{"compound": "(11-20)-oriented Mg4PtSi2 surface", "space_group": "R-3m, no. 166", "system": "6.6 Å thick film", "method": "optB88-vdW", "remark": "doubtful: it includes the strain energy of another functional's geometry", "surface energy [J/m2]": 1.10}
{"compound": "Sc2CF2", "system": "ultrathin sheet", "method": "DFT-PBEsol", "lattice constant a [Å]": 3.246, "height between the outermost atoms [Å]": 4.780}